Simulation summary

| compound | symmetry | experimental value | functional | result |
|---|---|---|---|---|
| C1 N5 O2 Rb1 | Cc | - | DFT (r2SCAN) | density 2.43 g/cm³; energy above competing phases 626 meV/atom; cohesive energy 4.36 eV/atom |
| Ga1 N1 Sc3 | Pm-3m | - | DFT (PBEsol) | density 4.45 g/cm³; energy above competing phases -99 meV/atom; states at Fermi level 0.42 per eV per atom |
| AcSnO | P4/nmm | - | rev-vdW-DF2 | density 7.93 g/cm³; energy above competing phases -50 meV/atom; states at Fermi level 0.23 per eV per atom |
| Mg8O7(O2) | R-3m | - | DFT (r2SCAN) | density 3.47 g/cm³; cohesive energy 4.95 eV/atom |
| YFe2Ge2 | I4/mmm | - | DFT (r2SCAN) | density 6.89 g/cm³; energy above competing phases -27 meV/atom; cohesive energy 4.72 eV/atom; states at Fermi level 0.32 per eV per atom |
| RaMo(AsO4)2 | C2/m | - | r²SCAN+U | density 5.31 g/cm³; energy above competing phases -13 meV/atom |
| vaterite-type gadolinium borate | C2/c | - | DFT (r2SCAN) | density 6.34 g/cm³; energy above competing phases -76 meV/atom; cohesive energy 7.06 eV/atom |
| ZrTaP | Pnma | - | DFT (r2SCAN) | density 9.90 g/cm³; energy above competing phases -64 meV/atom; cohesive energy 6.81 eV/atom; states at Fermi level 0.45 per eV per atom |
| alpha-germanium monosulfide | - | density 4.2 g/cm³ (orthorhombic, B16 type) | r²SCAN+D4 | density 4.09 g/cm³; energy above competing phases 16 meV/atom |
| Ag1 As7 In32 P24 | Cmm2 | - | r²SCAN+rVV10 | density 5.02 g/cm³; energy above competing phases 41 meV/atom; cohesive energy 3.34 eV/atom |
| In5 La1 | Immm | - | r²SCAN+rVV10 | density 7.53 g/cm³; energy above competing phases 13 meV/atom; cohesive energy 3.31 eV/atom; states at Fermi level 0.45 per eV per atom |
| SrNi2Zn | Pmma | - | DFT (r2SCAN) | density 6.10 g/cm³; energy above competing phases 16 meV/atom; cohesive energy 3.30 eV/atom; states at Fermi level 0.65 per eV per atom |
| Ba1 Bi3 Fe3 O12 Ti1 | P1 | - | DFT (r2SCAN) | density 7.25 g/cm³; energy above competing phases 16 meV/atom; cohesive energy 5.04 eV/atom |
| B2 La1 Ni2 | I4/mmm | - | DFT (r2SCAN) | density 6.86 g/cm³; energy above competing phases 96 meV/atom; cohesive energy 5.52 eV/atom; states at Fermi level 0.67 per eV per atom |
| VBO4 | I-4 | - | r²SCAN+rVV10 | density 2.63 g/cm³; energy above competing phases 36 meV/atom; cohesive energy 6.24 eV/atom |
| YAlC | Cmcm | - | vdW-DF3-opt2 | density 4.39 g/cm³; energy above competing phases -14 meV/atom; states at Fermi level 0.13 per eV per atom |